DFT-r2SCAN run on K3Ca2TaO6 (space group C2/m) finished: distance to the next valence band = 0.00 eV
DFT-HSE06 run on C22H32N4O4 (space group P-1) finished: calculated least direct gap = 4.31 eV, calculated band gap with spin-orbit coupling = 4.31 eV
DFT-r2SCAN run on Nb3Rh4Cu (space group Pmma) finished: mean Bader charge (Nb) = 1.16 e, mean Bader charge (Rh) = -0.86 e, mean Bader charge (Cu) = -0.07 e
DFT-r2SCAN run on Ti6Fe5Ga (space group Immm) finished: electrons per atom (filled shells, Ti 3d) = 2.9, band centre from the Fermi level (filled shells, Ti 3d) = -1.87 eV, electrons per atom (filled shells, Fe 3d) = 6.9, band centre from the Fermi level (filled shells, Fe 3d) = -2.01 eV, electrons per atom (filled shells, Ga 4s) = 1.2, band centre from the Fermi level (filled shells, Ga 4s) = -7.09 eV
r²SCAN+rVV10 run on PbTm2Se4 (space group Pnma) finished: mean Bader basin volume (Pb) = 25.0 Å³, mean Bader basin volume (Tm) = 15.1 Å³, mean Bader basin volume (Se) = 32.6 Å³
r²SCAN+rVV10 run on InGaAlSb3 (space group Imm2) finished: distance to the next valence band = 0.00 eV
DFT-r2SCAN run on Ba6Ag2AuO (space group P21/c) finished: electrons per atom (filled shells, Ba 5p) = 6.0, band centre from the Fermi level (filled shells, Ba 5p) = -14.43 eV, electrons per atom (filled shells, Ag 4d) = 9.9, band centre from the Fermi level (filled shells, Ag 4d) = -4.81 eV, electrons per atom (filled shells, Au 5d) = 9.8, band centre from the Fermi level (filled shells, Au 5d) = -4.93 eV
DFT-r2SCAN run on Li3Np2PuSe6 (space group C2/m) finished: site moments (Np) = 3.72 μB, site moments (Pu) = 4.87 μB
DFT-r2SCAN run on LaMg2AuSn (space group I4mm) finished: mean Bader charge (La) = 1.54 e, mean Bader charge (Mg) = 1.47 e, mean Bader charge (Au) = -2.53 e, mean Bader charge (Sn) = -1.95 e
r²SCAN+rVV10 shifted to the HSE06 gap run on C2H7N5O4 (space group P21/c) finished: refractive index at 589 nm (at 26° from a) = 1.45, refractive index at 589 nm (at 27° from c) = 1.98, refractive index at 589 nm (along b) = 2.16
DFT-r2SCAN run on Sr8Au2Zn (space group C2/m) finished: volume = 39.0 Å³ per atom
r²SCAN+U run on NaAgMn2Cl6 (space group R3) finished: Curie temperature = 67 K, mean field temperature = 95 K, Curie Weiss temperature = -106 K, magnon bandwidth = 9.9 meV
r²SCAN+rVV10 run on K5AsS4Cl2 (space group Amm2) finished: nearest neighbours (As–S) = 2.17 Å, nearest neighbours (K–S) = 3.08 Å, nearest neighbours (K–Cl) = 3.10 Å
DFT-r2SCAN run on Mg6In5Sb (space group P2/m) finished: interband ε2 (3 eV) = 10, interband ε2 (5 eV) = 1.7
DFT-r2SCAN run on Sr2NiRhGa4 (space group Amm2) (remark: metallic, and in good metals electrons carry most of the heat) finished: bulk over shear modulus = 1.91, longitudinal sound speed = 4.16 km/s, transverse sound speed = 2.31 km/s, mean sound speed = 2.57 km/s, Debye temperature = 279 K, minimum lattice thermal conductivity = 0.65 W/(m K)
DFT-r2SCAN run on ordered SrMg2.5Zn2.5 (space group Pmmm) finished: shear modulus = 31.2 GPa, Young's modulus = 75.0 GPa, Poisson ratio = 0.20, density = 3.89 g/cm³, hydrostatic bulk modulus = 41.7 GPa, universal anisotropy index = 0.17